Simulation summary

clean (0001) surface of ruthenium, C atom (in C14H17Ru; bonded to 2 H and 2 C; one of 2 alike) of the adsorbed product of the step Ru(EtCp)2 → C14H17Ru* + H* (Ru(EtCp)2 dissociates at a C-H bond of an ethyl's CH3), coverage 0.99 per nm²
functional: RPBE ΔSCF on r2SCAN+rVV10 geometries
remark: its lab check passed, but had no case like this; the product may have lower forms; the hole is probably overscreened in this small cell; a charge-transfer final state, so the main line may lie higher
E_B(C 1s) (E_F = 0, calibrated to one experimental line): 286.17 eV